DFT results

crystal  space group  system  method  remark  substitution energy [eV]
monoclinic Pt2Cu3Al4  P2/m  point defect Zn_Cu (next to 5 Al, 2 Cu and 3 Pt), 1 in 12  DFT-r2SCAN  -  0.24
tetragonal Y2RuNi3Ga4  P-4m2  point defect Al_Ga (site 2 of 3), 1 in 16  SG4  doubtful: it includes the strain energy of another functional's geometry  0.04
trigonal CoAuSn2  P-3m1  point defect Fe_Co, 1 in 9  DFT-PBEsol  -  0.55
triclinic Cd3Hg2STe4  P1  point defect Al_Cd (next to 4 Te), 1 in 9  DFT-HSE06  doubtful  0.62
L12 Pt3Sn  -  point defect In_Pt, 1 in 24  DFT-r2SCAN  -  0.74
RuB2  Pmmn  In substituting for Ru, 1 in 8  PET-OMAD-S (machine-learned potential)  -  4.92
monoclinic Hg2Zn3S4Se  Cm  point defect Cl_S (site 3 of 4), 1 in 20  r2SCAN+D3(BJ)-ATM+SOC  doubtful: it includes the strain energy of another functional's geometry  0.54
high-pressure clinoenstatite (magnesium metasilicate)  -  point defect C_Si, 1 in 8  DFT-r2SCAN  -  6.36
rhombohedral BFO  R3c  point defect Y_Bi, 1 in 8  DFT-PBEsol  -  -5.75
D022 niobium trialuminide  -  point defect Sb_Al (site 1 of 2), 1 in 27  rMS-RPBEl  doubtful: it includes the strain energy of another functional's geometry  1.86
hexagonal Mg4IrPtAl2  P-6m2  point defect Pd_Pt, 1 in 4  DFT (LDA)  doubtful: it includes the strain energy of another functional's geometry  0.84
hexagonal chromium heminitride  -  point defect W_Cr, 1 in 18  DFT-PBEsol  -  0.68